DFT results

ordered Cd0.5Zn0.5O (No. 156), at a pressure of 20 GPa
functional: GGA-PBEsol
lattice parameter a: 3.163 Å
cell length c: 5.600 Å
crystallographic density Dx: 7.180 g/cm3
average distance from each atom to its closest neighbor: 1.931 Å
smallest first-neighbour distance of zinc: 1.856 Å
longest Zn bond length in the first coordination shell: 1.928 Å

platinum
functional: GGA-PBE
near-Fermi-level density of states (DOS, window half-width ≈ 0.2 eV): 1.875 states/eV per atom
Fermi velocity averaged over the Fermi surface: 4.117 10⁵ m/s
Drude plasma energy ħω_p averaged over directions: 8.463 eV
⟨ρλ⟩ (orientational average): 3.600 10⁻¹⁶ Ω m²
observed: plasma energy = 6.6 eV (300 K, infrared Drude fit)

InBN2 (No. 156)
functional: GGA-PBEsol
remark: doubtful
mean electronic dielectric constant ε∞: 8.083

HfTi3O8 (P2/c), P2/c order with 25% unlike pairs
functional: SevenNet-0+D3(BJ) (machine-learned potential)
volume per atom: 12.2 Å³/atom